Simulation summary

With PBEsol on rescaled r²SCAN geometries, we obtain for Br trapped at a vacancy of N in MoN (space group Pnma) (remark: not checked against measurements; the small cell strains the interstitial, raising its energy) a log₁₀ cv for 50% Br trapping at 100 °C (cv in vacancies per host atom) of -54.4, a log₁₀ cv for 50% Br trapping at 400 °C (cv in vacancies per host atom) of -30.1 and a log₁₀ cv for 50% Br trapping at 800 °C (cv in vacancies per host atom) of -18.9.